| crystal | symmetry | case | method | remark | result |
|---|---|---|---|---|---|
| tetragonal B₃Cr₅ | I4/mcm, no. 140 | geometry optimized at the r²SCAN level | GGA-PBEsol | - | ballistic conductance per unit area across the (001) plane 1.01 ×10¹⁵ S/m²; ballistic conductance per unit area across the (100) plane 0.949 ×10¹⁵ S/m²; ballistic conductance per unit area across the (110) plane 0.937 ×10¹⁵ S/m²; ballistic conductance per unit area across the (101) plane 0.983 ×10¹⁵ S/m²; ballistic conductance per unit area across the (111) plane 0.972 ×10¹⁵ S/m² |
| cubic AgAlLi₂ | F4̄3m, no. 216 | geometry optimized at the r²SCAN level | LAK | - | ballistic conductance per unit area across the (001) plane 0.851 ×10¹⁵ S/m²; ballistic conductance per unit area across the (110) plane 0.830 ×10¹⁵ S/m²; ballistic conductance per unit area across the (111) plane 0.860 ×10¹⁵ S/m² |
| epsilon1-Cu₃Ge | Pmmn, no. 59 | in the setting with a < b | r2SCAN with spin–orbit coupling | not checked against measurements | ballistic conductance per unit area across the (001) plane 0.704 ×10¹⁵ S/m²; ballistic conductance per unit area across the (100) plane 0.808 ×10¹⁵ S/m²; ballistic conductance per unit area across the (010) plane 0.803 ×10¹⁵ S/m²; ballistic conductance per unit area across the (110) plane 0.834 ×10¹⁵ S/m²; ballistic conductance per unit area across the (101) plane 0.795 ×10¹⁵ S/m²; ballistic conductance per unit area across the (011) plane 0.745 ×10¹⁵ S/m² |
| orthorhombic B₆Rh₈Sr₃ | Fmmm, no. 69 | r2SCAN-relaxed structure, a < b < c | HSE | - | ballistic conductance per unit area across the (001) plane 0.249 ×10¹⁵ S/m²; ballistic conductance per unit area across the (100) plane 0.304 ×10¹⁵ S/m²; ballistic conductance per unit area across the (010) plane 0.266 ×10¹⁵ S/m²; ballistic conductance per unit area across the (110) plane 0.295 ×10¹⁵ S/m²; ballistic conductance per unit area across the (101) plane 0.307 ×10¹⁵ S/m²; ballistic conductance per unit area across the (011) plane 0.287 ×10¹⁵ S/m² |
| orthorhombic NiSnY | Pnma, no. 62 | r2SCAN-optimized geometry with lattice parameters b < a < c | LAK | - | ballistic conductance per unit area across the (111) plane 0.475 ×10¹⁵ S/m² |
| hexagonal B₂LaRh₃ | P6/mmm, no. 191 | geometry optimized at the r²SCAN level | LAK | - | ballistic conductance per unit area across the (0001) plane 1.08 ×10¹⁵ S/m²; ballistic conductance per unit area across the (101̄0) plane 0.415 ×10¹⁵ S/m²; ballistic conductance per unit area across the (112̄0) plane 0.419 ×10¹⁵ S/m²; ballistic conductance per unit area across the (101̄1) plane 0.938 ×10¹⁵ S/m² |
| C15 Ir₂Lu | - | geometry optimized at the r²SCAN level | r2SCAN with spin–orbit coupling | - | ballistic conductance per unit area across the (001) plane 0.304 ×10¹⁵ S/m²; ballistic conductance per unit area across the (110) plane 0.296 ×10¹⁵ S/m²; ballistic conductance per unit area across the (111) plane 0.297 ×10¹⁵ S/m² |
| orthorhombic B₃CoV | Cmcm, no. 63 | geometry optimized at the r²SCAN level, axis convention c < a < b | GGA-PBEsol | - | ballistic conductance per unit area across the (001) plane 0.664 ×10¹⁵ S/m²; ballistic conductance per unit area across the (100) plane 0.612 ×10¹⁵ S/m²; ballistic conductance per unit area across the (010) plane 0.340 ×10¹⁵ S/m²; ballistic conductance per unit area across the (110) plane 0.605 ×10¹⁵ S/m²; ballistic conductance per unit area across the (101) plane 0.611 ×10¹⁵ S/m²; ballistic conductance per unit area across the (011) plane 0.657 ×10¹⁵ S/m² |
| hexagonal B₃Ru₂ | P6₃/mmc, no. 194 | geometry optimized at the r²SCAN level | GGA-PBEsol | - | ballistic conductance per unit area across the (0001) plane 0.346 ×10¹⁵ S/m²; ballistic conductance per unit area across the (101̄0) plane 0.503 ×10¹⁵ S/m²; ballistic conductance per unit area across the (112̄0) plane 0.537 ×10¹⁵ S/m²; ballistic conductance per unit area across the (101̄1) plane 0.515 ×10¹⁵ S/m² |
| hexagonal BNi₆Si₂ | P6̄2m, no. 189 | geometry optimized at the r²SCAN level | r²SCAN | - | ballistic conductance per unit area across the (0001) plane 0.861 ×10¹⁵ S/m²; ballistic conductance per unit area across the (101̄0) plane 0.528 ×10¹⁵ S/m²; ballistic conductance per unit area across the (112̄0) plane 0.545 ×10¹⁵ S/m²; ballistic conductance per unit area across the (101̄1) plane 0.792 ×10¹⁵ S/m² |
| TaIr | Pmma | r2SCAN structure, axes b < c < a | GGA-PBEsol | - | ballistic conductance per unit area across the (111) plane 0.965 ×10¹⁵ S/m² |
| rock-salt LaSe | Fm-3m | r2SCAN structure | GGA-PBEsol | without dispersion, so weakly bound layers or chains may lie too far apart | ballistic conductance per unit area across the (001) plane 0.582 ×10¹⁵ S/m²; ballistic conductance per unit area across the (110) plane 0.617 ×10¹⁵ S/m²; ballistic conductance per unit area across the (111) plane 0.628 ×10¹⁵ S/m² |
| orthorhombic La₃Tl₅ | Cmcm, no. 63 | r2SCAN-optimized geometry with lattice parameters b < a < c | r²SCAN | - | ballistic conductance per unit area across the (111) plane 0.229 ×10¹⁵ S/m² |
| L12 LaSn₃ | Pm3̄m, no. 221 | - | LAK | not checked against measurements; the lattice has imaginary phonons at 295 K in one or more functionals | ballistic conductance per unit area across the (001) plane 0.809 ×10¹⁵ S/m²; ballistic conductance per unit area across the (110) plane 0.786 ×10¹⁵ S/m²; ballistic conductance per unit area across the (111) plane 0.781 ×10¹⁵ S/m²; direction-averaged specific Sharvin conductance 0.798 ×10¹⁵ S/m² |
| Zr5AgSb3 | P63/mcm | r2SCAN structure | r²SCAN | - | ballistic conductance per unit area across the (0001) plane 0.397 ×10¹⁵ S/m²; ballistic conductance per unit area across the (101̄0) plane 0.211 ×10¹⁵ S/m²; ballistic conductance per unit area across the (112̄0) plane 0.213 ×10¹⁵ S/m²; ballistic conductance per unit area across the (101̄1) plane 0.350 ×10¹⁵ S/m² |
| Mo2GaC MAX phase | P63/mmc | r2SCAN structure | HSE | - | ballistic conductance per unit area across the (0001) plane 0.488 ×10¹⁵ S/m²; ballistic conductance per unit area across the (101̄0) plane 0.870 ×10¹⁵ S/m²; ballistic conductance per unit area across the (112̄0) plane 0.874 ×10¹⁵ S/m²; ballistic conductance per unit area across the (101̄1) plane 0.861 ×10¹⁵ S/m² |